Computed values

Formula	Space group	System	Functional	Result
Ti4Fe	I4/m	+1.6% biaxial strain in the (001) plane, other dimensions held	DFT (PBEsol)	density of states within about 0.2 eV of the Fermi energy 1.327 states/eV per atom; ΔE vs. the undeformed cell 7.345 meV/atom; mean in-plane stress (negative in compression) 4.728 GPa
Bi1 Cu1 O4	No. 65	+1% (001) biaxial strain, out-of-plane dimension fixed	SCAN	density of states within about 0.2 eV of the Fermi energy 0.378 states/eV per atom
C1 Y2	No. 194	-	r2SCAN meta-GGA	density of states within about 0.2 eV of the Fermi energy 0.759 states/eV per atom; relative energy vs. the R-3m polymorph 33.95 meV/atom
As2 B3 In1 Sb2	No. 38	(001)-plane biaxial strain: -3%	PBEsol+D3(BJ)	density of states within about 0.2 eV of the Fermi energy 0.196 states/eV per atom
Al5 La1 Y4	No. 123	-	DFT (PBEsol)	density of states within about 0.2 eV of the Fermi energy 0.362 states/eV per atom; modulus of rigidity (Hill average) 38.02 GPa; Young's modulus (Voigt–Reuss–Hill average) 95.40 GPa; elastic tensor component C<sub>11</sub> 86.42 GPa; elastic tensor component C<sub>12</sub> 52.66 GPa; elastic tensor component C<sub>13</sub> 54.84 GPa
WRu5N3	P3m1	-	HSE06 hybrid DFT	density of states within about 0.2 eV of the Fermi energy 0.658 states/eV per atom
B1 Ni1 Rh2 Sc1	No. 123	(110)-plane biaxial strain: -3%	r2SCAN meta-GGA	density of states within about 0.2 eV of the Fermi energy 0.054 states/eV per atom; ΔE vs. the undeformed cell 26.20 meV/atom; mean in-plane stress (negative in compression) -10.99 GPa
Mo1 Rh1 Ta6	No. 65	-	HSE06 hybrid DFT	density of states within about 0.2 eV of the Fermi energy 0.573 states/eV per atom; modulus of rigidity (Hill average) 63.50 GPa; Young's modulus (Voigt–Reuss–Hill average) 174.2 GPa; isotropic Poisson ratio (VRH) 0.372; v<sub>L</sub> (polycrystal) 4.450 km/s; transverse elastic wave velocity in the polycrystal 2.009 km/s
Hg3S2Se	Immm	-	DFT (PBEsol)	density of states within about 0.2 eV of the Fermi energy 0.449 states/eV per atom; modulus of rigidity (Hill average) 22.36 GPa; Young's modulus (Voigt–Reuss–Hill average) 61.20 GPa; isotropic Poisson ratio (VRH) 0.369; v<sub>L</sub> (polycrystal) 3.318 km/s; transverse elastic wave velocity in the polycrystal 1.513 km/s
C1 Si1 Ta2	No. 31	-	HSE06 hybrid DFT	density of states within about 0.2 eV of the Fermi energy 0.247 states/eV per atom
Zn3 Zr1	No. 221	-	r2SCAN meta-GGA	density of states within about 0.2 eV of the Fermi energy 0.614 states/eV per atom; mean magnitude of the group velocity on the Fermi surface 4.644 10⁵ m/s; free-carrier plasma energy averaged over all directions 4.956 eV; direction-averaged ρλ 10.54 10⁻¹⁶ Ω m²
Au1 Ta5	No. 12	-	MS1	density of states within about 0.2 eV of the Fermi energy 0.771 states/eV per atom
CsCl-type LaZn	-	-	DFT-LDA	density of states within about 0.2 eV of the Fermi energy 1.080 states/eV per atom; mean magnitude of the group velocity on the Fermi surface 3.956 10⁵ m/s
Bi4 Ga1 In3	No. 121	-	r2SCAN meta-GGA	density of states within about 0.2 eV of the Fermi energy 0.050 states/eV per atom
YScCdAg	F-43m	-	r2SCAN meta-GGA	density of states within about 0.2 eV of the Fermi energy 0.759 states/eV per atom; mean magnitude of the group velocity on the Fermi surface 4.400 10⁵ m/s; free-carrier plasma energy averaged over all directions 4.542 eV; direction-averaged ρλ 12.25 10⁻¹⁶ Ω m²
Hf2WC3	P-3m1	-	DFT (PBEsol)	density of states within about 0.2 eV of the Fermi energy 0.242 states/eV per atom; modulus of rigidity (Hill average) 211.4 GPa; Young's modulus (Voigt–Reuss–Hill average) 512.1 GPa; elastic tensor component C<sub>11</sub> 562.8 GPa; elastic tensor component C<sub>12</sub> 141.3 GPa; elastic tensor component C<sub>13</sub> 177.6 GPa